Computed values

Crystal & Symmetry & Functional & Average distance from Co to its 12 nearest neighbors [Å] \\
\hline
triclinic Co$_5$RhNi$_5$ & P1 & GGA-PBEsol & 2.475 \\